Relaxed structures from a DFT study of B at the coincidence interface of Cu(111) with O-terminated α-quartz SiO2(0001)

They can include metastable forms and reference structures, such as a clean host or a free molecule. Learned potentials proposed many of the starting structures, and made any amorphous part.

A slab (BCu87O36Si15), relaxed in r2SCAN with the first 21 atoms held:
139
Lattice="7.585 4.3792 0 -7.585 4.3792 0 0 0 38.24" pbc="T T F"
Si -5.202 5.273 15.037
Si -0.145 5.273 15.037
Si 4.911 5.273 15.037
O -5.682 3.957 15.834
O -0.626 3.957 15.834
O 4.431 3.957 15.834
O -2.486 2.061 16.173
O 2.571 2.061 16.173
O 0.042 6.44 16.173
Cu -2.304 3.803 17.198
Cu 2.752 3.803 17.198
Cu 0.224 8.182 17.198
Cu -1.096 1.52 17.548
Cu -3.625 5.899 17.548
Cu 1.432 5.899 17.548
Cu 1.357 1.556 17.64
Cu -4.838 3.718 17.564
Cu 0.218 3.717 17.564
Cu 5.275 3.717 17.564
Cu -1.172 5.935 17.64
Cu 3.885 5.936 17.64
O -0.529 1.841 6.508
O -3.055 6.221 6.508
O 2.001 6.219 6.507
O -0.757 3.021 7.584
O 4.301 3.023 7.583
O 1.772 7.401 7.582
Si -0.219 1.565 8.072
Si -2.746 5.946 8.073
Si 2.31 5.945 8.072
O 1.274 1.399 8.602
O -1.254 5.78 8.603
O 3.803 5.78 8.602
O -3.75 5.071 8.981
O 1.306 5.07 8.982
O 6.363 5.069 8.982
Si -5.2 5.304 9.668
Si -0.143 5.304 9.669
Si 4.913 5.304 9.668
O -5.659 3.915 10.358
O -0.602 3.915 10.358
O 4.453 3.915 10.358
O -2.516 2.097 10.778
O 2.54 2.097 10.778
O 0.012 6.476 10.779
Si -1.569 3.216 11.456
Si 3.487 3.216 11.456
Si 0.959 7.595 11.456
O -2.507 4.343 12.129
O 2.548 4.343 12.129
O 0.021 8.722 12.13
O -0.625 2.506 12.56
O -3.153 6.886 12.56
O 1.905 6.886 12.56
Si -0.14 1.126 13.243
Si -2.668 5.505 13.243
Si 2.389 5.505 13.243
O 1.29 1.381 13.949
O -1.238 5.759 13.949
O 3.818 5.759 13.948
O -3.768 5.026 14.326
O 1.289 5.026 14.326
O 6.346 5.026 14.326
Cu 0.138 0.806 19.528
Cu -2.391 5.185 19.528
Cu 2.667 5.184 19.53
Cu -3.618 3.044 19.561
Cu -1.117 3.023 19.551
Cu 1.436 3.04 19.565
Cu 3.94 3.023 19.55
Cu -4.899 5.196 19.614
Cu 0.159 5.197 19.616
Cu 5.214 5.195 19.616
Cu -1.091 7.421 19.566
Cu 1.412 7.403 19.552
Cu -2.375 2.294 21.623
Cu 0.152 2.284 21.623
Cu 2.683 2.291 21.626
Cu -6.179 4.479 21.628
Cu -3.63 4.482 21.647
Cu -1.12 4.479 21.628
Cu 1.427 4.477 21.65
Cu 3.936 4.476 21.636
Cu -2.373 6.665 21.619
Cu 0.156 6.672 21.629
Cu 2.686 6.664 21.615
Cu 6.481 4.481 21.652
Cu -1.118 1.564 23.701
Cu 1.421 1.559 23.696
Cu -4.897 3.749 23.678
Cu -2.365 3.749 23.697
Cu 0.154 3.748 23.689
Cu 2.688 3.739 23.71
Cu 5.214 3.747 23.698
Cu -3.633 5.947 23.699
Cu -1.1 5.944 23.697
Cu 1.43 5.939 23.693
Cu 3.956 5.935 23.698
Cu 0.16 8.127 23.706
Cu -3.628 3.018 25.744
Cu -4.898 5.21 25.749
Cu 1.43 7.397 25.745
Cu 0.139 0.836 25.753
Cu -1.11 3.021 25.77
Cu 1.413 3.012 25.768
Cu 3.954 3.022 25.789
Cu -2.36 5.217 25.75
Cu 0.171 5.21 25.758
Cu 2.698 5.19 25.76
Cu 5.21 5.195 25.791
Cu -1.104 7.404 25.776
Cu -2.375 2.273 27.829
Cu 0.149 2.292 27.844
Cu 2.692 2.29 27.832
Cu -6.185 4.493 27.771
Cu -3.609 4.49 27.787
Cu -1.081 4.493 27.813
Cu 1.44 4.462 27.82
Cu 2.7 6.647 27.778
Cu -2.353 6.67 27.84
Cu 0.173 6.679 27.825
Cu 3.958 4.49 27.911
Cu 6.489 4.47 27.869
Cu -4.937 3.759 29.7
Cu -2.281 3.698 29.824
Cu 1.397 5.875 29.826
Cu -1.081 1.525 29.894
Cu 1.416 1.579 29.895
Cu 0.179 3.737 29.895
Cu 2.698 3.758 29.933
Cu 5.234 3.759 29.928
Cu -1.077 5.95 29.923
Cu -3.619 5.999 29.88
Cu 0.19 8.107 29.959
Cu 3.953 5.997 30.09
B -3.627 3.45 31.323
Cu -4.863 5.014 31.771
Cu -2.426 5.017 31.785
Cu 2.216 6.974 31.759

A slab (Cu87O36Si15), relaxed in r2SCAN with the first 21 atoms held:
138
Lattice="7.585 4.3792 0 -7.585 4.3792 0 0 0 38.24" pbc="T T F"
Si -5.202 5.273 15.037
Si -0.145 5.273 15.037
Si 4.911 5.273 15.037
O -5.682 3.957 15.834
O -0.626 3.957 15.834
O 4.431 3.957 15.834
O -2.486 2.061 16.173
O 2.571 2.061 16.173
O 0.042 6.44 16.173
Cu -2.304 3.803 17.198
Cu 2.752 3.803 17.198
Cu 0.224 8.182 17.198
Cu -1.096 1.52 17.548
Cu -3.625 5.899 17.548
Cu 1.432 5.899 17.548
Cu 1.357 1.556 17.64
Cu -4.838 3.718 17.564
Cu 0.218 3.717 17.564
Cu 5.275 3.717 17.564
Cu -1.172 5.935 17.64
Cu 3.885 5.936 17.64
O -0.528 1.844 6.502
O -3.056 6.224 6.502
O 2 6.224 6.502
O -0.758 3.023 7.577
O 4.299 3.023 7.578
O 1.77 7.403 7.579
Si -0.221 1.567 8.066
Si -2.749 5.946 8.066
Si 2.307 5.946 8.066
O 1.271 1.4 8.598
O -1.257 5.779 8.598
O 3.799 5.779 8.598
O -3.754 5.07 8.973
O 1.302 5.069 8.973
O 6.359 5.07 8.973
Si -5.202 5.304 9.663
Si -0.146 5.304 9.663
Si 4.911 5.305 9.663
O -5.661 3.916 10.356
O -0.604 3.916 10.356
O 4.452 3.916 10.355
O -2.517 2.097 10.773
O 2.54 2.097 10.773
O 0.012 6.476 10.773
Si -1.569 3.214 11.454
Si 3.488 3.214 11.454
Si 0.959 7.593 11.454
O -2.507 4.338 12.132
O 2.549 4.338 12.132
O 0.021 8.717 12.132
O -0.624 2.503 12.557
O -3.152 6.882 12.556
O 1.904 6.882 12.557
Si -0.14 1.124 13.243
Si -2.667 5.503 13.243
Si 2.389 5.503 13.243
O 1.289 1.38 13.95
O -1.239 5.76 13.949
O 3.818 5.76 13.949
O -3.767 5.027 14.327
O 1.29 5.026 14.328
O 6.346 5.026 14.327
Cu 0.137 0.809 19.531
Cu -1.118 3.028 19.549
Cu 3.939 3.026 19.55
Cu -2.39 5.189 19.529
Cu 2.665 5.189 19.531
Cu -3.618 3.045 19.561
Cu 1.438 3.047 19.562
Cu -4.899 5.201 19.614
Cu 0.159 5.2 19.616
Cu 5.216 5.198 19.614
Cu -1.09 7.426 19.563
Cu 1.412 7.407 19.551
Cu -2.375 2.298 21.625
Cu 0.152 2.293 21.619
Cu 2.68 2.299 21.625
Cu -6.18 4.485 21.629
Cu -3.632 4.486 21.642
Cu -1.122 4.484 21.629
Cu 3.935 4.481 21.631
Cu -2.374 6.671 21.617
Cu 0.155 6.679 21.627
Cu 2.682 6.67 21.617
Cu 1.425 4.486 21.654
Cu 6.481 4.486 21.654
Cu -1.112 1.571 23.702
Cu 1.417 1.57 23.695
Cu -4.902 3.756 23.68
Cu -2.371 3.753 23.695
Cu 0.151 3.758 23.693
Cu 2.685 3.751 23.709
Cu 5.211 3.753 23.694
Cu -3.638 5.95 23.688
Cu -1.103 5.949 23.693
Cu 3.949 5.941 23.695
Cu 1.421 5.95 23.701
Cu 0.159 8.134 23.708
Cu -3.637 3.024 25.744
Cu -4.902 5.218 25.746
Cu -2.368 5.22 25.74
Cu 0.152 0.842 25.769
Cu -1.111 3.031 25.762
Cu 1.413 3.03 25.771
Cu 3.951 3.022 25.762
Cu 0.162 5.22 25.773
Cu 2.686 5.211 25.768
Cu 5.212 5.209 25.773
Cu -1.103 7.41 25.771
Cu 1.428 7.41 25.762
Cu -2.373 2.296 27.813
Cu 0.144 2.309 27.838
Cu 2.683 2.297 27.813
Cu -6.159 4.498 27.814
Cu -3.628 4.49 27.793
Cu -1.103 4.498 27.812
Cu 3.954 4.469 27.839
Cu -2.359 6.674 27.813
Cu 0.18 6.69 27.833
Cu 2.698 6.675 27.814
Cu 1.428 4.489 27.851
Cu 6.484 4.49 27.851
Cu -4.936 3.735 29.832
Cu -2.321 3.734 29.832
Cu -3.63 6 29.831
Cu -1.119 1.565 29.905
Cu 1.386 1.593 29.875
Cu 2.678 3.747 29.906
Cu 5.231 3.748 29.901
Cu 0.158 3.776 29.901
Cu 1.442 5.944 29.9
Cu 3.955 5.902 29.874
Cu -1.061 5.972 29.869
Cu 0.166 8.155 29.903
Cu -3.623 3.079 31.725
Cu -4.847 5.197 31.724
Cu -2.402 5.196 31.724
